amorphous GaZnO_x (Ga/Zn = 5/1), Ga atom (bonded to 5 O; 3.85 Å from the defect) at an O vacancy (charge +2; the missing O was bonded to 3 Ga; nearest metals Ga at 2.3 Å, Ga at 2.3 Å, Ga at 2.9 Å, Ga at 3.0 Å and Zn at 3.3 Å) by r2SCAN (remark: such values missed their lab check; a learned potential made the glass; includes a lasting rearrangement of the glass; the sign means little, as η is near 1) -> NQCC C_Q for Ga-71 7.3 MHz, η (EFG) 0.99
amorphous InGaO_x (In/Ga = 1/5), Ga atom (with a share of the trapped electrons; neighbours O at 1.88, 1.92 and 1.97 Å; nearest metal In at 2.64 Å; 1.49 Å from the defect) at an O vacancy (charge 0; the missing O was bonded to 1 In and 2 Ga; nearest metals In at 1.4 Å, Ga at 1.5 Å, Ga at 2.5 Å, In at 3.4 Å and Ga at 3.6 Å) by HSE06 on r²SCAN geometries (remark: such values missed their lab check; a learned potential made the glass) -> NQCC C_Q for Ga-71 -13.3 MHz, η (EFG) 0.46
amorphous InGaO_x (In/Ga = 1/2), Ga atom (bonded to 4 O at 1.77 to 1.93 Å), defect-free, quenched sample 7 by r2SCAN (remark: such values missed their lab check; a learned potential made the glass) -> NQCC C_Q for Ga-71 -21.6 MHz, η (EFG) 0.35